formula & symmetry & method & top of the phonon spectrum by r2SCAN [cm⁻¹] & most imaginary phonon (negative, or 0 if there is none) by r2SCAN [cm⁻¹] & lowest optical phonon at Γ (negative if imaginary) by r2SCAN [cm⁻¹] & mean frequency of Sb's vibrations by r2SCAN [cm⁻¹] & root-mean-square displacement of Sb along one axis at 0 K by r2SCAN [Å] & mean force constant of Sb by r2SCAN [N/m] \\
\hline
LiMgSb & F-43m, #216 & r2SCAN+rVV10, harmonic & 358 & 0 & 222 & 106 & 0.0397 & 100 \\